Calculated properties

ScCoCuIn (space group #216), (110) slab, 8.8-Å-thick slab
functional: r2SCAN meta-GGA
total magnetic moment per atom: 0.3 μB per atom

Sc3RuCo2Sn3 (space group P-62m), (10-10) surface, 6.4 Å film
functional: BEEF-vdW
total magnetic moment per atom: 0.0 μB per atom

Ti2NiAl3 (space group #194)
functional: optB88-vdW
remark: doubtful
total magnetic moment per atom: 0.2 μB per atom

SrMn2F6 (space group #12), (010) slab, 4.1-Å-thick slab
functional: HSEsol
remark: not the ground state
total magnetic moment per atom: 1.1 μB per atom

Fe2Pt3Cu (space group P4/mmm)
functional: DFT (PBEsol)
total magnetic moment per atom: 1.1 μB per atom

VSn3SSe7 (space group Pm), sheet, 1 layer
functional: r²SCAN+D3(BJ)
total magnetic moment per atom: 0.1 μB per atom

Fe3Co2Pt (space group P-3m1), (10-10) surface, 14.0 Å film
functional: HSE06 hybrid DFT
remark: doubtful: the cells may differ in a second way, such as a distortion that only some of them made, so their differences needn't come from the stated change
total magnetic moment per atom: 2.3 μB per atom

CrPd3Au (space group #15), (001) slab, 9.0-Å-thick slab
functional: DFT (PBEsol)
remark: not the ground state
total magnetic moment per atom: 0.7 μB per atom